Simulation summary

Formula	Space group	Case	Theory	Surface energy [J/m2]
(11-28)-oriented hexagonal Sr2AgAsTe surface	No. 194	-	r²SCAN+rVV10	0.78
CoAg6Al2	I4/mmm	(001) surface	r2SCAN	0.96
(01-11)-oriented trigonal Hf9N4S8 surface	No. 164	-	r2SCAN	0.84
BaSr11Fe8O24	C2/m	(001) surface	r²SCAN+U	0.75
AgPO3	P21/c	(201) surface	r2SCAN	0.31
(10-10)-oriented hexagonal LiCu3 surface	No. 194	-	r2SCAN	1.30
(001)-oriented tetragonal MoBe2 surface	No. 139	-	r2SCAN	2.13
HoScReOs3	R3m	(01-12) surface	r2SCAN	2.47
(110)-oriented cubic Lu2AgZn surface	No. 225	-	r2SCAN	1.24
(0001)-oriented hexagonal Hf3CuBe5 surface	No. 189	-	r2SCAN	2.36
(110)-oriented tetragonal LaAl3Te6 surface	No. 130	-	r²SCAN+rVV10	0.44
(20-3)-oriented monoclinic LaInPb5 surface	No. 8	-	r2SCAN	0.46
(112)-oriented tetragonal Cs3ZnBr5 surface	No. 140	-	r2SCAN	0.17
Hf3GeSi5	F222	(021) surface	r2SCAN	1.71
(110)-oriented cubic Os2WAl surface	No. 225	-	r²SCAN+rVV10	2.53
(012)-oriented triclinic H2BPO5 surface	No. 1	-	r²SCAN+rVV10	0.61